{"compound": "Sr₃K₃P₂Sb", "space_group": "P6̄2m", "method": "mBEEF", "V/N [Å³/atom]": 33.4}
{"compound": "InFeB2O6", "space_group": "R-3", "system": "-1% uniaxial strain along [11-20]", "method": "MACE-MPA-0 (machine-learned potential)", "remark": "not the ground state", "V/N [Å³/atom]": 10.0}
{"compound": "CuPt-ordered In₀.₅Ga₀.₅P", "space_group": "R3m", "system": "+1% (101̄0) biaxial strain", "method": "BEEF-vdW", "V/N [Å³/atom]": 24.2}
{"compound": "ordered Ga₀.₂₅Al₀.₇₅As₀.₇₅P₀.₂₅", "space_group": "Pmm2", "method": "r2SCAN meta-GGA", "V/N [Å³/atom]": 22.2}
{"compound": "VMgI₄", "space_group": "R3̄m", "system": "ε_[112̄0] = +2.4%, uniaxial", "method": "HSE06+D3(BJ)", "V/N [Å³/atom]": 31.7}
{"compound": "Ga₂Sc₃YN₆", "space_group": "P2/m", "method": "rVV10", "V/N [Å³/atom]": 11.9}
{"compound": "PdCaSi", "space_group": "P4/nmm", "method": "MACE-MPA-0 (machine-learned potential)", "V/N [Å³/atom]": 20.8}
{"compound": "NiRh₂MgC", "space_group": "P4/mmm", "system": "-2.4% (110) biaxial strain", "method": "HISS", "V/N [Å³/atom]": 11.7}